DFT results

formula	system	method	remark	result
aqueous complex formation ([Co(H2O)6]^2+ + C2H4NO2^- = [Co(C2H4NO2)(H2O)4]^+ + 2 H2O)	ligand, in any protonation state: acetohydroxamate	ωB97M-V/SMD//B3LYP-D4 with 12 explicit outer waters	this method missed its lab check; the method's mean absolute error on like measurements is 1.8 log units	log10 of the binding constant at 25 °C 7.9; standard Gibbs energy of reaction at 25 °C -44.8 kJ/mol
the aqueous equilibrium [Co(H2O)6]²⁺ + CH3O3S⁻ ⇌ [Co(CH3O3S)(H2O)5]⁺ + H2O	ligand, in any protonation state: methanesulfonate	ωB97M-V/SMD//B3LYP-D4 with no outer waters	this method missed its lab check; the method's mean absolute error on like measurements is 8.1 log units	log10 of the binding constant at 25 °C 2.4; standard Gibbs energy of reaction at 25 °C -13.9 kJ/mol
Ga dangling bond (backed by three N) with added F near the interface of SiO2 on the polar faces of Al0.25Ga0.75N	in Al0.25Ga0.75N, 0.5 Å from the metal-polar Al0.25Ga0.75N(0001)/SiO2 interface (no. 1)	HSE	one site in one model; one charge is only metastable; a lower structure may be missing; the passivant doesn't stay bonded at the defect; the defect moves or rebonds away from this site; this method missed its lab check	transition level above valence band of Al0.25Ga0.75N (0/-1) 3.79 eV; transition level above valence band of Al0.25Ga0.75N (-1/-2) 4.26 eV
e + Ge(OH)2 → OH + Ge(OH)+ + 2e (dissociative ionization, gas phase)	-	PBE0-D3(BJ)//ωB97X-D3(BJ)	not checked against measurements	thermochemical threshold energy at 0 K 11.32 eV